First-principles data

PBE0-D3(BJ) predicts that the gas-phase reaction SnCl3(NiPr2) → SnCl3(NHiPr) + propene has a magnitude of the transition state's imaginary frequency of 1305 cm-1, a C-H distance in the transition state (breaking bond) of 1.638 Å, a N-C distance in the transition state (breaking bond) of 1.575 Å and a N-H distance in the transition state (forming bond) of 1.161 Å. PBE0-D3(BJ) predicts that the gas-phase reaction Ge(NMe2)4 → GeH(NMe2)3 + MeN=CH2 has a magnitude of the transition state's imaginary frequency of 768 cm-1, a C-H distance in the transition state (breaking bond) of 1.871 Å, a Ge-N distance in the transition state (breaking bond) of 2.090 Å and a Ge-H distance in the transition state (forming bond) of 1.811 Å. PBE0-D3(BJ) gives the gas-phase reaction GeI4 + H2O → GeI3(OH) + HI a magnitude of the transition state's imaginary frequency of 100 cm-1, a O-H distance in the transition state (breaking bond) of 1.058 Å, a Ge-I distance in the transition state (breaking bond) of 3.324 Å, a I-H distance in the transition state (forming bond) of 2.086 Å and a Ge-O distance in the transition state (forming bond) of 1.930 Å. PBE0-D3(BJ) gives the gas-phase reaction HfH4 + H2O → HfH3(OH) + H2 a magnitude of the transition state's imaginary frequency of 964 cm-1, a O-H distance in the transition state (breaking bond) of 1.148 Å, a Hf-H distance in the transition state (breaking bond) of 1.977 Å, a H-H distance in the transition state (forming bond) of 1.129 Å and a Hf-O distance in the transition state (forming bond) of 2.144 Å. PBE0-D3(BJ) gives the gas-phase reaction Bi(NEt2)3 + H2O → Bi(NEt2)2(OH) + HNEt2 a magnitude of the transition state's imaginary frequency of 876 cm-1, a O-H distance in the transition state (breaking bond) of 1.274 Å, a Bi-N distance in the transition state (breaking bond) of 2.303 Å, a N-H distance in the transition state (forming bond) of 1.218 Å and a Bi-O distance in the transition state (forming bond) of 2.603 Å. PBE0-D3(BJ) predicts that the gas-phase reaction InCl2(NEt2) → InCl2(NHEt) + C2H4 has a magnitude of the transition state's imaginary frequency of 1649 cm-1, a C-H distance in the transition state (breaking bond) of 1.656 Å, a N-C distance in the transition state (breaking bond) of 1.537 Å and a N-H distance in the transition state (forming bond) of 1.163 Å. PBE0-D3(BJ) predicts that the gas-phase reaction InH2(NEt2) → InH2(NHEt) + C2H4 has a magnitude of the transition state's imaginary frequency of 1101 cm-1, a C-H distance in the transition state (breaking bond) of 1.663 Å, a N-C distance in the transition state (breaking bond) of 1.524 Å and a N-H distance in the transition state (forming bond) of 1.162 Å. PBE0-D3(BJ) gives the gas-phase reaction SeH(OtBu) → Se + tBuOH a magnitude of the transition state's imaginary frequency of 1529 cm-1, a Se-H distance in the transition state (breaking bond) of 1.590 Å, a Se-O distance in the transition state (breaking bond) of 1.980 Å and a O-H distance in the transition state (forming bond) of 1.309 Å. PBE0-D3(BJ) gives the gas-phase reaction SnH3F → SnH2 + HF a magnitude of the transition state's imaginary frequency of 1339 cm-1, a Sn-H distance in the transition state (breaking bond) of 1.778 Å, a Sn-F distance in the transition state (breaking bond) of 2.170 Å and a F-H distance in the transition state (forming bond) of 1.342 Å. PBE0-D3(BJ) predicts that the gas-phase reaction La(NMe2)3 → LaH(NMe2)2 + MeN=CH2 has a magnitude of the transition state's imaginary frequency of 133 cm-1, a C-H distance in the transition state (breaking bond) of 2.553 Å, a La-N distance in the transition state (breaking bond) of 2.621 Å and a La-H distance in the transition state (forming bond) of 2.210 Å. PBE0-D3(BJ) predicts that the gas-phase reaction ZnH(OEt) → Zn + EtOH has a magnitude of the transition state's imaginary frequency of 1093 cm-1, a Zn-H distance in the transition state (breaking bond) of 1.613 Å, a Zn-O distance in the transition state (breaking bond) of 1.932 Å and a O-H distance in the transition state (forming bond) of 1.667 Å. PBE0-D3(BJ) predicts that the gas-phase reaction AlH2(NiPr2) → AlH + HNiPr2 has a magnitude of the transition state's imaginary frequency of 1408 cm-1, a Al-H distance in the transition state (breaking bond) of 1.692 Å, a Al-N distance in the transition state (breaking bond) of 1.915 Å and a N-H distance in the transition state (forming bond) of 1.497 Å. PBE0-D3(BJ) gives the gas-phase reaction TiCp2Me2 + HF → TiCpMe2F + CpH a magnitude of the transition state's imaginary frequency of 743 cm-1, a F-H distance in the transition state (breaking bond) of 1.141 Å, a Ti-C distance in the transition state (breaking bond) of 3.635 Å, a C-H distance in the transition state (forming bond) of 1.431 Å and a Ti-F distance in the transition state (forming bond) of 2.022 Å. ωB97M-V gives the gas-phase reaction WOBr4 + NH3 → WOBr3(NH2) + HBr (remark: the program warned about an electronic state) a magnitude of the transition state's imaginary frequency of 96 cm-1, a N-H distance in the transition state (breaking bond) of 1.136 Å, a W-Br distance in the transition state (breaking bond) of 3.782 Å, a Br-H distance in the transition state (forming bond) of 1.872 Å and a W-N distance in the transition state (forming bond) of 2.155 Å. PBE0-D3(BJ) gives the gas-phase reaction In(OEt) → In(OH) + C2H4 a magnitude of the transition state's imaginary frequency of 1296 cm-1, a C-H distance in the transition state (breaking bond) of 1.630 Å, a O-C distance in the transition state (breaking bond) of 1.615 Å and a O-H distance in the transition state (forming bond) of 1.106 Å. PBE0-D3(BJ) gives the gas-phase reaction SiMe(OMe)3 + NH3 → Si(NH2)(OMe)3 + CH4 a magnitude of the transition state's imaginary frequency of 1142 cm-1, a N-H distance in the transition state (breaking bond) of 1.163 Å, a Si-C distance in the transition state (breaking bond) of 2.482 Å, a C-H distance in the transition state (forming bond) of 1.540 Å and a Si-N distance in the transition state (forming bond) of 1.847 Å. PBE0-D3(BJ) gives the gas-phase reaction BH2(NHMe) → BH + MeNH2 a magnitude of the transition state's imaginary frequency of 1412 cm-1, a B-H distance in the transition state (breaking bond) of 1.469 Å, a B-N distance in the transition state (breaking bond) of 1.510 Å and a N-H distance in the transition state (forming bond) of 1.172 Å. PBE0-D3(BJ) predicts that the gas-phase reaction As(NMe2)3 + HF → AsF(NMe2)2 + HNMe2 has a magnitude of the transition state's imaginary frequency of 119 cm-1, a F-H distance in the transition state (breaking bond) of 1.485 Å, a As-N distance in the transition state (breaking bond) of 2.061 Å, a N-H distance in the transition state (forming bond) of 1.067 Å and a As-F distance in the transition state (forming bond) of 2.304 Å. PBE0-D3(BJ) gives the gas-phase reaction AlMe2(OEt) → AlHMe2 + MeCHO a magnitude of the transition state's imaginary frequency of 182 cm-1, a C-H distance in the transition state (breaking bond) of 2.219 Å, a Al-O distance in the transition state (breaking bond) of 1.995 Å and a Al-H distance in the transition state (forming bond) of 1.653 Å. PBE0-D3(BJ) gives the gas-phase reaction Ru(EtCp)2 + NH3 → Ru(EtCp)(NH2) + EtCpH a magnitude of the transition state's imaginary frequency of 918 cm-1, a N-H distance in the transition state (breaking bond) of 1.475 Å, a Ru-C distance in the transition state (breaking bond) of 2.960 Å, a C-H distance in the transition state (forming bond) of 1.248 Å and a Ru-N distance in the transition state (forming bond) of 2.074 Å. ωB97M-V predicts that the gas-phase reaction BiBr3 + H2O → BiBr2(OH) + HBr has a magnitude of the transition state's imaginary frequency of 453 cm-1, a O-H distance in the transition state (breaking bond) of 1.404 Å, a Bi-Br distance in the transition state (breaking bond) of 3.306 Å, a Br-H distance in the transition state (forming bond) of 1.561 Å and a Bi-O distance in the transition state (forming bond) of 2.117 Å. PBE0-D3(BJ) predicts that the gas-phase reaction B(tBu)3 → BH(tBu)2 + Me2C=CH2 has a magnitude of the transition state's imaginary frequency of 430 cm-1, a C-H distance in the transition state (breaking bond) of 1.756 Å, a B-C distance in the transition state (breaking bond) of 1.970 Å and a B-H distance in the transition state (forming bond) of 1.240 Å. PBE0-D3(BJ) predicts that the gas-phase reaction Te(OiPr)2 → TeH(OiPr) + Me2CO has a magnitude of the transition state's imaginary frequency of 464 cm-1, a C-H distance in the transition state (breaking bond) of 1.307 Å, a Te-O distance in the transition state (breaking bond) of 2.179 Å and a Te-H distance in the transition state (forming bond) of 1.877 Å. PBE0-D3(BJ) gives the gas-phase reaction TiCp2(OtBu)2 → TiCp2(OH)(OtBu) + Me2C=CH2 a magnitude of the transition state's imaginary frequency of 1247 cm-1, a C-H distance in the transition state (breaking bond) of 1.226 Å, a O-C distance in the transition state (breaking bond) of 2.228 Å and a O-H distance in the transition state (forming bond) of 1.466 Å. PBE0-D3(BJ) predicts that the gas-phase reaction TiHI3 → TiI2 + HI has a magnitude of the transition state's imaginary frequency of 557 cm-1, a Ti-H distance in the transition state (breaking bond) of 2.663 Å, a Ti-I distance in the transition state (breaking bond) of 2.856 Å and a I-H distance in the transition state (forming bond) of 1.641 Å. PBE0-D3(BJ) predicts that the gas-phase reaction SiMe3(OMe) + HF → SiMe2F(OMe) + CH4 has a magnitude of the transition state's imaginary frequency of 827 cm-1, a F-H distance in the transition state (breaking bond) of 1.231 Å, a Si-C distance in the transition state (breaking bond) of 2.157 Å, a C-H distance in the transition state (forming bond) of 1.294 Å and a Si-F distance in the transition state (forming bond) of 2.044 Å. PBE0-D3(BJ) predicts that the gas-phase reaction ZrMe4 + H2S → ZrMe3(SH) + CH4 has a magnitude of the transition state's imaginary frequency of 599 cm-1, a S-H distance in the transition state (breaking bond) of 1.517 Å, a Zr-C distance in the transition state (breaking bond) of 2.341 Å, a C-H distance in the transition state (forming bond) of 1.617 Å and a Zr-S distance in the transition state (forming bond) of 2.838 Å. PBE0-D3(BJ) predicts that the gas-phase reaction Ti(NEtMe)4 + H2O → Ti(NEtMe)3(OH) + HNEtMe has a magnitude of the transition state's imaginary frequency of 723 cm-1, a O-H distance in the transition state (breaking bond) of 1.129 Å, a Ti-N distance in the transition state (breaking bond) of 2.116 Å, a N-H distance in the transition state (forming bond) of 1.383 Å and a Ti-O distance in the transition state (forming bond) of 2.243 Å. PBE0-D3(BJ) predicts that the gas-phase reaction MoCpEt(CO)3 + SiH4 → MoCpH(CO)3 + SiH3Et has a magnitude of the transition state's imaginary frequency of 275 cm-1, a Si-H distance in the transition state (breaking bond) of 1.745 Å, a Mo-C distance in the transition state (breaking bond) of 2.495 Å, a Mo-H distance in the transition state (forming bond) of 1.779 Å and a C-Si distance in the transition state (forming bond) of 2.146 Å. PBE0-D3(BJ) gives the gas-phase reaction Al(NiPr2)3 → Al(NHiPr)(NiPr2)2 + propene a magnitude of the transition state's imaginary frequency of 1177 cm-1, a C-H distance in the transition state (breaking bond) of 1.673 Å, a N-C distance in the transition state (breaking bond) of 1.556 Å and a N-H distance in the transition state (forming bond) of 1.162 Å. ωB97M-V predicts that the gas-phase reaction Al(Me-amd)(CH3)2 → AlH(CH3)2 + CH3NC(CH3)NCH2 (Me-amd: N,N'-dimethylacetamidinate) (remark: a bond opens before this saddle, over an unknown barrier) has a magnitude of the transition state's imaginary frequency of 360 cm-1, a C-H distance in the transition state (breaking bond) of 1.916 Å, a Al-N distance in the transition state (breaking bond) of 1.993 Å and a Al-H distance in the transition state (forming bond) of 1.655 Å. PBE0-D3(BJ) predicts that the gas-phase reaction Ru(EtCp)Et(CO)2 + NH3 → Ru(EtCp)(NH2)(CO)2 + C2H6 has a magnitude of the transition state's imaginary frequency of 1174 cm-1, a N-H distance in the transition state (breaking bond) of 1.430 Å, a Ru-C distance in the transition state (breaking bond) of 2.395 Å, a C-H distance in the transition state (forming bond) of 1.300 Å and a Ru-N distance in the transition state (forming bond) of 2.111 Å.